DFT results

We ran DFT-LDA on cubic HfRuIrAl (F-43m) and found that its volume is 14.7 Å³/atom.
We ran Stillinger-Weber (force field) on cubic Cd3ZnS4 (P-43m) (at 6 gigapascals) and found that its volume is 21.6 Å³/atom.
When orthorhombic Bi4Se3O4 (Amm2) (-3.6% (010) biaxial strain) is calculated with HSE, the volume is 18.8 Å³/atom.
We ran HSE on HfPdCuSi2 (I-4m2) and found that its volume is 14.9 Å³/atom.
When tetragonal MgHgTe2 (P-4m2) is calculated with GGA-PBEsol, the volume is 33.9 Å³/atom.
We ran MS-PBEl on tetragonal IrPt4 (I4/m) (uniaxially strained by -2% along [110]) and found that its volume is 14.6 Å³/atom.
We ran MS1 on rhombohedral In3Al4P4As3 (R3m) (at 4 gigapascals) and found that its volume is 22.8 Å³/atom.
We ran vdW-DF-cx on tetragonal RbK4CuO2Se (P4/mmm) and found that its volume is 27.9 Å³/atom.
When In2SnS (I-42d) (-1.5% biaxial strain in the (001) plane) is calculated with PET-OMat-S (machine-learned potential), the volume is 31.9 Å³/atom.
When rhombohedral Hg4ZnSeTe4 (R3m) is calculated with GGA-PBEsol, the volume is 32.0 Å³/atom.
When NiIr7 (Fm-3m) is calculated with BEEF-vdW, the volume is 14.3 Å³/atom.
When Ti2V2CN (Imm2) is calculated with MACE-MPA-0 (machine-learned potential), the volume is 12.1 Å³/atom.